DFT results

Compound & Symmetry & Method & Result \\
\hline
V$_3$NiRu$_4$ & I4/mmm & DFT (r2SCAN) & local magnetic moment on Ni 0.54 μB; local magnetic moment on Ru 0.13 μB \\
Ca$_2$NiPd$_3$Ga$_4$ & P$\bar{4}$m2 & DFT (r2SCAN) & local magnetic moment on Ni 0.18 μB \\
Sc$_4$Ni$_2$RuIn & R$\bar{3}$m & DFT (r2SCAN) & local magnetic moment on Ni 0.45 μB; local magnetic moment on Ru 0.17 μB; local magnetic moment on In 0.06 μB \\
RbNa$_2$Pa$_2$O$_7$ & I4/mmm & DFT (r2SCAN) & local magnetic moment on Pa 0.04 μB \\
EuTiF$_6$ & Fm$\bar{3}$m & DFT (r2SCAN) & local magnetic moment on Eu 6.52 μB; local magnetic moment on Ti 0.22 μB \\
Hf$_3$TaMn$_4$ & P4/mmm & DFT (r2SCAN) & local magnetic moment on Ta -0.05 μB \\
EuOs$_4$B$_4$ & P4$_2$/n & DFT (r2SCAN) & local magnetic moment on Eu 6.55 μB; local magnetic moment on Os -0.16 μB \\
Ag(PF$_6$)$_2$ & P$\bar{1}$ & r2SCAN+rVV10 & local magnetic moment on Ag 0.60 μB \\
GdAuAl$_4$Ge$_2$ & R$\bar{3}$m & DFT (r2SCAN) & local magnetic moment on Gd 7.07 μB \\
La$_2$Ce$_2$H$_9$ & I4/mmm & DFT (r2SCAN) & local magnetic moment on Ce 0.96 μB \\
Fe$_3$Co$_2$Ni$_3$ & Immm & DFT (r2SCAN) & local magnetic moment on Co 1.95 μB \\
Zr$_9$VO$_{20}$ & P1 & r2SCAN+U & local magnetic moment on V 0.80 μB \\
Cs$_3$Sr$_2$UO$_6$ & C2/m & r2SCAN+U & local magnetic moment on U 0.91 μB \\
CoPdPt$_2$ & P4/mmm & DFT (r2SCAN) & local magnetic moment on Co 2.27 μB; local magnetic moment on Pd 0.23 μB; local magnetic moment on Pt 0.37 μB \\
Cs$_3$Co$_2$F$_9$ & C2/c & r2SCAN+U & local magnetic moment on Co 3.06 μB \\
ScTiCo2 & P4/mmm & DFT (r2SCAN) & local magnetic moment on Sc -0.27 μB; local magnetic moment on Ti -0.46 μB; local magnetic moment on Co 1.27 μB \\
Bi$_2$MnPd$_3$O$_8$ & P$\bar{1}$ & r2SCAN+U & local magnetic moment on Mn 3.16 μB \\
SrAlF$_6$ & Fm$\bar{3}$m & DFT (r2SCAN) & local magnetic moment on F 0.16 μB \\
Tl$_6$ReCl$_{12}$ & R$\bar{3}$ & r2SCAN+rVV10 & local magnetic moment on Tl -0.05 μB; local magnetic moment on Re 1.30 μB \\
ScAgAl & P$\bar{6}$m2 & DFT (r2SCAN) & local magnetic moment on Sc 0.15 μB \\
Zr$_2$TiV & Fm$\bar{3}$m & DFT (r2SCAN) & local magnetic moment on Zr -0.23 μB; local magnetic moment on Ti -1.55 μB; local magnetic moment on V 2.54 μB \\
Na$_3$CrTi$_2$S$_6$ & C2/m & DFT (r2SCAN) & local magnetic moment on Cr 2.64 μB; local magnetic moment on Ti -0.72 μB \\
Cr$_5$Te$_6$Se$_2$ & C2/m & DFT (r2SCAN) & local magnetic moment on Se -0.15 μB \\
NiPd$_4$Cu$_5$ & P4/mmm & DFT (r2SCAN) & local magnetic moment on Ni 0.67 μB \\
BaCdNiF6 & P-31c & r2SCAN+U & local magnetic moment on Ni 1.75 μB \\
VRu$_3$Ir & P2$_1$/m & DFT (r2SCAN) & local magnetic moment on V 0.57 μB; local magnetic moment on Ir -0.04 μB \\
MnHf$_4$(PO$_4$)$_6$ & R$\bar{3}$ & r2SCAN+U & local magnetic moment on Mn 4.41 μB \\
Li$_3$NpTi$_2$Se$_6$ & C2/m & DFT (r2SCAN) & local magnetic moment on Np 3.60 μB; local magnetic moment on Ti 0.92 μB \\
LaScZn$_2$ & P4/mmm & DFT (r2SCAN) & local magnetic moment on La 0.20 μB; local magnetic moment on Sc 0.06 μB \\
MoFe$_{14}$Al & Cmmm & DFT (r2SCAN) & local magnetic moment on Mo -0.64 μB; local magnetic moment on Al -0.12 μB \\
K$_2$MgUTe$_4$ & P2/m & r2SCAN+rVV10 & local magnetic moment on U 2.22 μB \\
Y3ScGa2 & Ibam & DFT (r2SCAN) & local magnetic moment on Sc 0.44 μB; local magnetic moment on Ga -0.04 μB \\